DFT results

crystal  case  theory  remark  ⁸⁹Y isotropic hyperfine coupling constant [MHz]  Y-89 axial HFCC b (A∥ = a_iso + 2b) [MHz]
cubic yttrium oxide  N-on-O substitution adjacent to a N-on-O substitution (NO–NO), charge +3, spin 1/2, about C1 symmetry, nucleus: Y with 4 O at 2.15 to 2.19 Å and 2 N at 2.42 Å, 2.42 Å from the atom with the most spin  r²SCAN on HSE06 geometries  the isotropic part lacks core polarization  8.84  -4.70